Computed values

According to ωB97X-D3(BJ), AlH(CH$_{3}$)$_{2}$ + Si$_{2}$H$_{6}$ → AlH(SiH$_{3}$)(CH$_{3}$) + SiH$_{3}$CH$_{3}$ (silylation, gas phase) has an activation entropy at 298 K and 1 bar (from separated reactants, singlet path) of -186.8 J/(mol K) and a zero-point contribution to the activation enthalpy (from separated reactants, singlet path) of 14.4 kJ/mol. According to ωB97X-D3(BJ), the gas-phase reaction MoOCl4 + Si(OOH)(OSiH3)3 → MoO(OOSi(OSiH3)3)Cl3 + HCl (second reactant: a molecular model of a hydroperoxide; surface modeled: silica) has an activation entropy at 298 K and 1 bar (from separated reactants, singlet path) of -204.8 J/(mol K) and a zero-point contribution to the activation enthalpy (from separated reactants, singlet path) of -10.1 kJ/mol. According to ωB97X-D3(BJ), the gas-phase reaction SiCl(CH3)3 + SiH(OSiH3)3 → Si(CH3)3(Si(OSiH3)3) + HCl (second reactant: a molecular model of a hydride; surface modeled: silica) has an activation entropy at 298 K and 1 bar (from separated reactants, singlet path) of -156.0 J/(mol K) and a zero-point contribution to the activation enthalpy (from separated reactants, singlet path) of -4.1 kJ/mol. According to ωB97X-D3(BJ), the gas-phase ligand exchange Si(CH3)4 + AlH3 → SiH(CH3)3 + AlH2(CH3) has an activation entropy at 298 K and 1 bar (from separated reactants, singlet path) of -145.2 J/(mol K) and a zero-point contribution to the activation enthalpy (from separated reactants, singlet path) of 13.7 kJ/mol.